With r2SCAN+SOC, we obtain for PuGa (R-3m) (remark: not the ground state; doubtful: it includes the strain energy of another functional's geometry) a total-energy difference E − E_I4/mmm of 323.8 meV per atom.
With AM05+SOC, we obtain for VTe2 (Pa-3) a highest spin magnetic moment among all atomic sites of 2.440 Bohr magnetons and a maximum on-site orbital magnetic moment (absolute value) of 0.035 Bohr magnetons.